Calculated properties

Within r2SCAN+U, B₂CrNi₅O₁₀ (No. 26) is found to have a nearest neighbours (B–O) of 1.37 Å, a nearest neighbours (Ni–O) of 1.93 Å and a nearest neighbours (Cr–O) of 1.94 Å.
Within r2SCAN shifted to the HSE06 gap, Cl₂INa₅O₄ (No. 38) is found to have an onset of direct absorption at 1 per μm of 4.67 eV, a calculated onset above band gap of 0.01 eV, an onset of direct absorption at 10 per μm of 5.05 eV, a direct absorption at 589 nm of 0.00 per μm and an efficiency of an ideal solar cell 0.5 μm thick by direct absorption of 0.0 %.